Relaxed structures from a DFT study of the reaction SiH3CH3* → CH3* + SiH3* on Co/Si-terminated CoSi(100) precovered with 4.3 PF3 per nm²

They can include metastable forms and reference structures, such as a clean host or a free molecule. Learned potentials proposed many of the starting structures, and made any amorphous part.

A slab (Co48F15P5Si48), relaxed in rev-vdW-DF2 with the first 48 atoms held:
116
Lattice="12.4992 0 0 -3.1248 9.3744 0 0 0 25" pbc="T T F"
Co 0 2.219 6
Co 6.25 2.219 6
Co 3.125 5.344 6
Co 9.374 5.344 6
Co 0 8.469 6
Co 6.25 8.469 6
Si 0.983 0 6.055
Si 7.232 0 6.055
Si 4.107 3.125 6.055
Si 10.357 3.125 6.055
Si 0.983 6.25 6.055
Si 7.232 6.25 6.055
Si 4.687 0.58 6.874
Si 10.937 0.58 6.874
Co 2.468 1.562 6.929
Co 8.718 1.562 6.929
Si 1.562 3.704 6.874
Si 7.812 3.704 6.874
Co -0.657 4.687 6.929
Co 5.593 4.687 6.929
Si -1.562 6.829 6.874
Si 4.687 6.829 6.874
Co 2.468 7.812 6.929
Co 8.718 7.812 6.929
Co 4.687 2.468 8.21
Co 10.937 2.468 8.21
Co 1.562 5.593 8.21
Co 7.812 5.593 8.21
Co -1.562 8.718 8.21
Co 4.687 8.718 8.21
Si 0.58 1.562 8.264
Si 6.829 1.562 8.264
Si 3.704 4.687 8.264
Si 9.954 4.687 8.264
Si 0.58 7.812 8.264
Si 6.829 7.812 8.264
Co 5.344 0 9.139
Co 11.594 0 9.139
Si 3.125 0.983 9.084
Si 9.374 0.983 9.084
Co 2.219 3.125 9.139
Co 8.469 3.125 9.139
Si 0 4.107 9.084
Si 6.25 4.107 9.084
Co -0.906 6.25 9.139
Co 5.344 6.25 9.139
Si 3.125 7.232 9.084
Si 9.374 7.232 9.084
Co 0.018 2.224 10.425
Co 6.261 2.225 10.425
Co 3.139 5.344 10.421
Co 9.39 5.349 10.422
Co 0.012 8.459 10.415
Co 6.265 8.471 10.418
Si 0.983 0.002 10.486
Si 7.237 0.005 10.49
Si 4.109 3.125 10.493
Si 10.366 3.133 10.492
Si 0.987 6.25 10.496
Si 7.237 6.26 10.49
Si 4.695 0.569 11.302
Si 10.951 0.564 11.301
Co 2.484 1.528 11.3
Co 8.707 1.567 11.339
Si 1.575 3.681 11.305
Si 7.833 3.698 11.29
Co 5.588 4.687 11.344
Si -1.544 6.82 11.295
Si 4.708 6.814 11.297
Co 2.464 7.82 11.335
Co 8.709 7.816 11.345
Co -0.656 4.689 11.359
Co 10.974 2.438 12.592
Co 4.726 2.452 12.611
Co 1.613 5.587 12.607
Co 7.852 5.575 12.596
Co -1.522 8.707 12.593
Co 4.738 8.686 12.598
Si 0.596 1.509 12.877
Si 6.852 1.496 12.865
Si 3.722 4.628 12.877
Si 9.98 4.625 12.866
Si 6.846 7.738 12.906
Si 0.596 7.772 12.868
Si 3.191 0.917 13.442
Si 9.444 0.895 13.425
Co 2.199 3.042 13.42
Si 6.34 3.999 13.414
Si 3.194 7.149 13.417
Si 9.458 7.138 13.424
Si 0.093 4.019 13.473
Co -0.892 6.155 13.549
Co 8.491 3.016 13.554
Co 5.348 6.101 13.568
Co 8.475 9.245 13.564
Co 2.248 9.259 13.554
P 5.68 0.147 15.585
P 8.762 3.343 15.578
P 5.297 6.046 15.634
P -0.587 6.427 15.579
P 8.573 9.36 15.629
F 8.483 4.801 16.126
F -0.692 7.905 16.134
F 4.031 9.365 16.132
F 5.353 1.56 16.211
F 10.209 3.157 16.184
F 0.818 6.055 16.198
F 0.168 1.034 16.306
F 10.393 0.345 16.448
F 5.565 4.69 16.409
F 3.949 6.412 16.385
F 6.264 6.964 16.477
F 8.995 8.102 16.489
F 7.97 2.561 16.689
F -1.478 5.744 16.681
F 1.849 8.646 16.686
